Calculated properties

Task: estimate the r2SCAN+rVV10 on rev-vdW-DF2 geometries result for an ordered monolayer of the phosphonic acid C12H27O3P (R-PO(OH)2 → RPO3H* + ½ H2, R = dodecyl) on clean Co(0001) (3.81 molecules per square nanometre, with 1 in the computational cell) (remark: not checked against measurements; uncertain by about 0.2 μB).
Answer: spin moment of the ferromagnetic slab after coating minus that before 0.4 μB per molecule